{"formula": "BaYCu2Ge2", "sg": "P-3m1", "xc": "MS2", "density of states within about 0.2 eV of the Fermi level [states/eV per atom]": 0.458}
{"formula": "rhombohedral ZnInF6", "sg": "R-3", "xc": "TM", "density of states within about 0.2 eV of the Fermi level [states/eV per atom]": 0.915}
{"formula": "ScZrRhCu", "sg": "F-43m", "case": "+0.75% biaxial strain in the (001) plane", "xc": "GGA-PBEsol", "density of states within about 0.2 eV of the Fermi level [states/eV per atom]": 0.752, "mean Fermi velocity [10⁵ m/s]": 3.893, "energy relative to the unstrained cell [meV/atom]": 0.792, "mean in-plane stress, positive in tension [GPa]": 1.027}
{"formula": "trigonal RuAg", "sg": "P3m1", "xc": "HSE06", "density of states within about 0.2 eV of the Fermi level [states/eV per atom]": 0.558, "spin polarisation near the Fermi level [%]": -12.84, "largest spin moment on one atom [μB]": 1.664}
{"formula": "La2Ag2O5", "sg": "C2/m", "case": "-4.5% biaxial strain in the (100) plane", "xc": "optB88-vdW", "density of states within about 0.2 eV of the Fermi level [states/eV per atom]": 0.300}
{"formula": "A15 Cr3Si", "case": "-3% (111) biaxial strain", "xc": "r²SCAN", "density of states within about 0.2 eV of the Fermi level [states/eV per atom]": 0.621, "mean in-plane stress, positive in tension [GPa]": -17.82}
{"formula": "tetragonal Ru2Al3", "sg": "I4/mmm", "case": "-4.5% (110) biaxial strain", "xc": "revTPSS", "density of states within about 0.2 eV of the Fermi level [states/eV per atom]": 0.249, "energy relative to the unstrained cell [meV/atom]": 80.62, "mean in-plane stress, positive in tension [GPa]": -23.57}
{"formula": "hexagonal Cd3Ag3Al2", "sg": "P-62m", "xc": "optB88-vdW", "density of states within about 0.2 eV of the Fermi level [states/eV per atom]": 0.298}
{"formula": "trigonal Sn6O", "sg": "P-31m", "xc": "GGA-PBEsol", "density of states within about 0.2 eV of the Fermi level [states/eV per atom]": 0.578, "elastic constant C11 [GPa]": 53.09, "elastic constant C12 [GPa]": 59.98, "elastic constant C13 [GPa]": 57.91, "elastic constant C33 [GPa]": 63.32, "elastic constant C44 [GPa]": -1.36}
{"formula": "TaPt2SSe5", "sg": "P3m1", "case": "+1.6% biaxial strain in the (0001) plane", "xc": "r2SCAN+D3(BJ)", "density of states within about 0.2 eV of the Fermi level [states/eV per atom]": 0.266, "energy relative to the unstrained cell [meV/atom]": 5.884, "mean in-plane stress, positive in tension [GPa]": 2.687}
{"formula": "tetragonal CoPtSi4", "sg": "P4/mmm", "xc": "GGA-PBEsol", "density of states within about 0.2 eV of the Fermi level [states/eV per atom]": 0.209, "shear modulus (Hill average) [GPa]": 51.88, "Young's modulus (Hill average) [GPa]": 141.7, "elastic constant C11 [GPa]": 254.3, "elastic constant C12 [GPa]": 108.1, "elastic constant C13 [GPa]": 154.6}
{"formula": "orthorhombic La2RhAu", "sg": "Amm2", "xc": "BEEF-vdW", "density of states within about 0.2 eV of the Fermi level [states/eV per atom]": 0.739, "mean Fermi velocity [10⁵ m/s]": 4.213}
{"formula": "orthorhombic SnCGeSi5", "sg": "Pmm2", "case": "shear strain of +4.5% between the [001] and [010] directions", "xc": "LDA", "density of states within about 0.2 eV of the Fermi level [states/eV per atom]": 0.080}
{"formula": "cubic MoCu3", "sg": "Pm-3m", "case": "cell parameters taken from MoZn3", "xc": "r²SCAN", "density of states within about 0.2 eV of the Fermi level [states/eV per atom]": 1.046, "mean Fermi velocity [10⁵ m/s]": 2.169, "spin polarisation near the Fermi level [%]": -71.65, "largest spin moment on one atom [μB]": 1.679}
{"formula": "hexagonal NbRuGe", "sg": "P-6m2", "xc": "SCAN", "density of states within about 0.2 eV of the Fermi level [states/eV per atom]": 0.455, "mean Fermi velocity [10⁵ m/s]": 6.157}
{"formula": "Pb3Ge3Si2", "sg": "Pmm2", "case": "on the lattice of Sn3Ge3Si2", "xc": "HSE06", "density of states within about 0.2 eV of the Fermi level [states/eV per atom]": 0.122}
{"formula": "tetragonal K2WOCl5", "sg": "I4mm", "case": "cell parameters taken from Rb2WOCl5", "xc": "r²SCAN", "density of states within about 0.2 eV of the Fermi level [states/eV per atom]": 0.442}
{"formula": "Mg2PtAg", "sg": "Pmmm", "xc": "r²SCAN", "density of states within about 0.2 eV of the Fermi level [states/eV per atom]": 0.277, "mean Fermi velocity [10⁵ m/s]": 9.853, "shear modulus (Hill average) [GPa]": 27.56, "Young's modulus (Hill average) [GPa]": 75.23, "Poisson's ratio (Hill average)": 0.365, "longitudinal speed of sound in a polycrystal [km/s]": 3.851}
{"formula": "orthorhombic TaPd2", "sg": "Immm", "xc": "GGA-PBEsol", "remark": "doubtful: the average over energy may be far from the value at the Fermi level itself, and can even change the other way", "density of states within about 0.2 eV of the Fermi level [states/eV per atom]": 0.584}
{"formula": "PdPtBr6", "sg": "R-3", "xc": "vdW-DF-cx", "remark": "doubtful: a missing or small moment may come from starting with too little spin, or none", "density of states within about 0.2 eV of the Fermi level [states/eV per atom]": 0.809}
{"formula": "white tin (Sn)", "case": "+1% strain along [001], no Poisson relaxation", "xc": "r²SCAN", "density of states within about 0.2 eV of the Fermi level [states/eV per atom]": 0.448, "mean Fermi velocity [10⁵ m/s]": 13.03, "energy relative to the unstrained cell [meV/atom]": 0.559, "uniaxial stress, positive in tension [GPa]": 0.829}
{"formula": "Ag2CuAl", "sg": "Imm2", "xc": "MS-PBEl", "density of states within about 0.2 eV of the Fermi level [states/eV per atom]": 0.276, "mean Fermi velocity [10⁵ m/s]": 10.51}
{"formula": "tetragonal Ti4TaCo3", "sg": "P4/mmm", "case": "+1.6% strain applied along the [110] axis", "xc": "r²SCAN", "density of states within about 0.2 eV of the Fermi level [states/eV per atom]": 0.959, "energy relative to the unstrained cell [meV/atom]": 1.594, "uniaxial stress, positive in tension [GPa]": 2.480}
{"formula": "tetragonal Pd2Cu2InSn", "sg": "I4mm", "xc": "vdW-DF3-opt2", "density of states within about 0.2 eV of the Fermi level [states/eV per atom]": 0.405}